α-quartz silica, C–vacancy complex (C_Si–Va_O), charge +2, C1 symmetry, atom: the defect's C, with 3 O as neighbours / r2SCAN meta-GGA (remark: further local modes may be missing) / largest eigenvalue of the on-site force-constant matrix (all other atoms held fixed): 76.0 eV/Å² / intermediate principal value of the onsite force-constant tensor Φii (all other atoms clamped): 71.4 eV/Å² / self-force constant along the softest principal axis with the rest of the lattice frozen: 22.7 eV/Å²
4H-silicon carbide [P6₃mc], Si–C complex (Si_C–Cᵢ), 4H polytype, charge 0, C1 symmetry, atom: the defect's C, with 1 C and 3 Si as neighbours / r2SCAN meta-GGA / largest eigenvalue of the on-site force-constant matrix (all other atoms held fixed): 53.7 eV/Å² / intermediate principal value of the onsite force-constant tensor Φii (all other atoms clamped): 26.9 eV/Å² / self-force constant along the softest principal axis with the rest of the lattice frozen: 1.95 eV/Å²
diamond cubic silicon [Fd3̄m], interstitial Be (Beᵢ), charge +2, Td symmetry, atom: the defect's Be, with 10 Si as neighbours / r2SCAN meta-GGA / largest eigenvalue of the on-site force-constant matrix (all other atoms held fixed): 1.85 eV/Å² / intermediate principal value of the onsite force-constant tensor Φii (all other atoms clamped): 1.82 eV/Å² / self-force constant along the softest principal axis with the rest of the lattice frozen: 1.80 eV/Å²
monoclinic hafnium oxide [P2₁/c], C–Zr complex (C_O–Zr_Hf), charge +3, at a 3-fold site of O, C1 symmetry, atom: the defect's C, with 2 O, 2 Hf and 1 Zr as neighbours / r2SCAN meta-GGA / largest eigenvalue of the on-site force-constant matrix (all other atoms held fixed): 31.4 eV/Å² / intermediate principal value of the onsite force-constant tensor Φii (all other atoms clamped): 26.8 eV/Å² / self-force constant along the softest principal axis with the rest of the lattice frozen: 10.3 eV/Å²